monoclinic Al5GaNP5 (Cm); HSE06@PBE; theoretical band-gap energy 1.61 eV
tetragonal GeS4Y2 (I-4m2), +2.25% strain along the [001] axis, no transverse cell relaxation; DFT-PBE; mean nearest-neighbor separation 2.738 Å; minimum first-shell distance around S 2.728 Å; d_max from S to its first coordination shell 2.880 Å
cubic silicon diphosphide; PBE+D3; density of states within about 0.4 eV of the Fermi energy 0.120 states/eV per atom
trigonal AlGaN2 (P3m1), -1.6% (0001) biaxial strain; PET-OMat-S (machine-learned potential); average volume per atom 10.9 Å³ per atom
orthorhombic tin diselenide (Ibam); PBE+D3(BJ); mass per unit volume 4.870 g cm⁻³; mean nearest-neighbor separation 2.579 Å; cell parameter a 6.135 Å; length of lattice vector b 9.242 Å; lattice parameter c 6.655 Å; average Sn-site bond length (4 nearest neighbors) 2.579 Å [experiment: SnSe2 (trigonal, P-3m1): density 6.01 g/cm³]
Hf2TiCN2 (P3m1); DFT-PBE; mass per unit volume 10.89 g cm⁻³; mean nearest-neighbor separation 2.215 Å; cell parameter a 3.187 Å; lattice parameter c 7.714 Å; average Ti-site bond length (6 nearest neighbors) 2.219 Å
tetragonal Mg4O5Zn (I4/mmm); DFT-PBE; cell parameter a 3.018 Å; lattice parameter c 21.32 Å; mass per unit volume 4.147 g cm⁻³; mean nearest-neighbor separation 2.121 Å
hexagonal Si3W2Zr3 (P63/mcm); DFT-PBE; density of states within about 0.4 eV of the Fermi energy 0.546 states/eV per atom
rhombohedral HfN5Ti2Zr2 (R3m); optB86b-vdW; density of states within about 0.2 eV of the Fermi energy 0.365 states/eV per atom
orthorhombic ClGa2N (Pmn21); DFT (LDA); orientationally averaged effective hole mass (harmonic average) 0.544 m_e
tetragonal perovskite barium titanate, uniaxial strain ∥ [001]: -3%; GW (G0W0 from LDA); theoretical band-gap energy 3.31 eV [experiment: BaTiO3 (P4mm): band gap 3.3 eV (n-type)]
trigonal germanium diselenide (P-3m1); LDA (VWN); density of states within about 0.2 eV of the Fermi energy 0.343 states/eV per atom; mean magnitude of the group velocity on the Fermi surface 3.431 10⁵ m/s
trigonal Cd2Hg3MgSe6 (P3m1); SevenNet-l3i5 (machine-learned potential); VRH shear modulus G 13.52 GPa; polycrystalline Young's modulus (Hill) 36.75 GPa; elastic modulus C11 65.86 GPa; elastic modulus C12 35.01 GPa; elastic modulus C13 30.08 GPa; elastic modulus C33 68.18 GPa
tetragonal CoMnNi6 (P4/mmm); SevenNet-l3i5 (machine-learned potential); elastic modulus C44 126.1 GPa
tetragonal MnO6PtSr2 (P4/mmm); HSEsol; magnetic moment per atom 0.38 μB per atom
rhombohedral Cl12Cs3In2Li2Rb (R3m); PET-MAD-S 1.6 (machine-learned potential); E_form -1.97 eV per atom